DFT results

DFT (r2SCAN) predicts that an O atom (bonded to 1 In and 2 Ga at 1.90 to 2.21 Å) in a-In–Ga–Zn–O with cation ratio In:Ga:Zn = 3:2:1 (quenched, defect-free, sample ID 2) (remark: such values missed their lab check; a learned potential made the glass) has an oxygen-17 quadrupolar coupling C_Q of 6.16 MHz and an electric-field-gradient (EFG) asymmetry η of 0.33.
LAK on r²SCAN geometries predicts that an O atom (bonded to 3 Ga; 3.75 Å from the defect) at interstitial H (charge -1; as H on metal; nearest metals Zn at 1.7 Å, In at 1.9 Å, Ga at 3.1 Å, Ga at 3.4 Å and Zn at 3.4 Å) in a-InGaZnO₄ (low density, 5.53 g/cc) (remark: such values missed their lab check; a learned potential made the glass; usually not the lowest form at this charge) has an oxygen-17 quadrupolar coupling C_Q of 4.28 MHz.
HSE06 on r²SCAN geometries gives an O atom (bonded to 2 In, 1 Ga and 1 Zn at 2.01 to 2.26 Å) in a-In–Ga–Zn–O with cation ratio In:Ga:Zn = 2:1:2 (quenched, defect-free, sample ID 4) (remark: such values missed their lab check; a learned potential made the glass) an oxygen-17 quadrupolar coupling C_Q of 2.56 MHz.
DFT (r2SCAN) predicts that an O atom (bonded to 1 In and 2 Ga; 3.10 Å from the defect) at an O vacancy (charge 0; the missing O was bonded to 1 In, 1 Ga and 1 Zn; nearest metals Ga at 1.4 Å, Zn at 1.6 Å, In at 2.4 Å, Ga at 3.1 Å and In at 3.4 Å) in a-In–Ga–Zn–O with cation ratio In:Ga:Zn = 1:3:2 (remark: such values missed their lab check; a learned potential made the glass) has an oxygen-17 quadrupolar coupling C_Q of 5.19 MHz and an electric-field-gradient (EFG) asymmetry η of 0.68.
DFT (r2SCAN) predicts that an O atom (bonded to 3 In; to 3 In and 1 Zn without the defect; 3.44 Å from the defect) at an O vacancy (charge +2; the missing O was bonded to 2 In and 1 Ga; nearest metals In at 2.2 Å, Ga at 2.9 Å, Zn at 3.2 Å, In at 3.4 Å and Ga at 3.8 Å) in a-In–Ga–Zn–O with cation ratio In:Ga:Zn = 2:1:1 (remark: such values missed their lab check; a learned potential made the glass) has an oxygen-17 quadrupolar coupling C_Q of 6.18 MHz and an electric-field-gradient (EFG) asymmetry η of 0.41.
HSE06 on r²SCAN geometries gives an O atom (bonded to 1 In and 3 Zn at 1.96 to 2.23 Å) (the lower in coupling of 2 such) in amorphous oxide of In and Zn in the atomic ratio 1:5 (quenched, defect-free, sample ID 2) (remark: such values missed their lab check; a learned potential made the glass) an oxygen-17 quadrupolar coupling C_Q of -3.09 MHz.
LAK on r²SCAN geometries gives an O atom (neighbours In at 2.02 Å (which has 5 O), In at 2.09 Å (5 O), In at 2.10 Å (3 O); 2.88 Å from the defect) at an O vacancy (charge 0; the missing O was bonded to 1 In and 2 Zn; nearest metals In at 1.7 Å, Zn at 1.7 Å, Zn at 2.6 Å, In at 3.5 Å and In at 3.6 Å) in amorphous oxide of In and Zn in the atomic ratio 5:1 (remark: such values missed their lab check; a learned potential made the glass) an oxygen-17 quadrupolar coupling C_Q of 4.93 MHz and an electric-field-gradient (EFG) asymmetry η of 0.40.
LAK on r²SCAN geometries predicts that an O atom (bonded to 1 Ga and 3 Zn at 1.84 to 2.03 Å) in a-In–Ga–Zn–O with cation ratio In:Ga:Zn = 2:2:1 (quenched, defect-free, sample ID 4) (remark: such values missed their lab check; a learned potential made the glass) has an oxygen-17 quadrupolar coupling C_Q of -2.26 MHz.